Simulation summary

r2SCAN+rVV10 run on ordered Cd0.5Zn0.5Se0.5S0.5 [Pna21] finished: formation energy from the elements = -0.82 eV per atom
r²SCAN run on BaNiAl4Si2 [R-3m] finished: formation energy from the elements = -0.37 eV per atom
r2SCANh run on In8Ga24BiP31 [P1] finished: formation energy from the elements = -0.47 eV per atom
r2SCAN+rVV10 run on SbB4Br4 [P4/nnc] finished: formation energy from the elements = -0.19 eV per atom
HSE06 run on K12SiTe3F10 [R-3m] finished: formation energy from the elements = -2.40 eV per atom
r²SCAN run on Zr11PbN16 [Pm] finished: formation energy from the elements = -1.55 eV per atom
r2SCAN+U run on VCa4O5 [I4/m] finished: formation energy from the elements = -3.04 eV per atom
r2SCAN+rVV10 run on 6H-SiC [P63mc] finished: formation energy from the elements = -0.32 eV per atom; vs experimental value: formation enthalpy -65.2 kJ/mol (6H, 298 K)
r2SCAN+rVV10 run on ScEr2As3 [Immm] finished: formation energy from the elements = -1.73 eV per atom
r2SCAN+rVV10 run on B2AsP [Pmc21] finished: formation energy from the elements = -0.28 eV per atom
r²SCAN run on Ga4Ir3Co [Im-3m] finished: formation energy from the elements = -0.37 eV per atom
r²SCAN run on Ba2Sr4Y3W6N18 [C2/m] finished: formation energy from the elements = -1.19 eV per atom